First-principles data

[rev-vdW-DF2] (CH3)3CN adsorbed on Mo(110) precovered with 7.1 Cl per nm², 1.12 nm² cell: shortest N–Mo bond length between adsorbate and surface = 2.10 angstrom, d_max(C-C) within the adsorbate = 1.54 angstrom, C–N bond distance in the adsorbate = 1.51 angstrom